Al solute atom in the Σ9 (221)/[1-10] symmetric tilt GB of face-centred cubic Ir (one solute atom per 0.89 nm²) was studied in PBEsol (remark: the same calculation in r2SCAN missed its lab check), where its E_seg,min (from a bulk Ir substitutional site, negative if bound) equals -0.13 eV.